Simulation summary

r²SCAN+rVV10 predicts that Ti3TaAl2C2 (#156) has a bulk modulus B_0 of 165 GPa.
DFT-r2SCAN predicts that Rb2Ca6Si4O15 (#13) has a calculated density of 3.54 g/cm3, an energy relative to the most stable decomposition products of 9 meV atom⁻¹ and an atomization energy per atom of 5.92 eV per atom.
r²SCAN+rVV10 predicts that AgCdSb (F-43m) has a calculated density of 7.98 g/cm3, an energy relative to the most stable decomposition products of 70 meV atom⁻¹, an atomization energy per atom of 2.42 eV per atom and a density of states at the Fermi level of 0.28 per eV per atom.
r²SCAN+rVV10 gives the HgInPSe (11-20) surface (#160) a depth of the conduction band minimum below the vacuum level in semilocal DFT of 5.03 eV and an ionization potential (semilocal DFT) of 5.33 eV.